Calculated properties

When CuBe₂GaTe₄(102) in No. 121 is calculated with the study of adsorption in HSE06+D4 (starting from r²SCAN's structures) (remark: at this coverage), the adsorption energy of hydrogen from HSE06 with the D4 dispersion correction is 0.46 eV.